Calculated properties

α-cristobalite SiO2(101) surface with 4.9 single silanol groups per nm², band of the Si-O stretch of OH bonded to Si (mixed with the motion of the slab's own bonds; the lower in wavenumber of 2 such; 2 modes per cell) at the reacting site after the step O-H* + SiMe3(NC4H8) → O-SiMe2(NC4H8)* + CH4, supercell cross-section 1.6 nm² | DFT-PBEsol (remark: not checked against measurements; the product may have lower forms) | IR intensity per cell with the field normal to the surface 92 km/mol